{"formula": "WSeTe", "sg": "C2/m", "xc": "r2SCAN+D3(BJ)", "remark": "without LO-TO splitting", "highest zone-center phonon [cm-1]": 297}